DFT results

| Crystal | System | Theory | Remark | Initial-state Ga 1s binding energy relative to the average for gallium in the defect-free film [eV] | Defect-induced initial-state shift in the Ga 1s binding energy of the same atom [eV] |
|---|---|---|---|---|---|
| a-InGaZnO4 obtained at a quenching rate of 3 K ps⁻¹ | Ga atom (bonded to 5 O; 3.81 Å from the defect) at an O vacancy holding one H (charge +1; as H on metal; the missing O was bonded to 1 In, 1 Ga and 2 Zn; nearest metals Ga at 1.9 Å, Zn at 2.1 Å, Zn at 2.5 Å, In at 2.6 Å and Ga at 3.5 Å) | r²SCAN | not checked against measurements; a learned potential made the glass; without the cell's charged background, about 0.2 eV higher per unit of positive charge; with the core hole its sign may differ | -0.41 | -0.02 |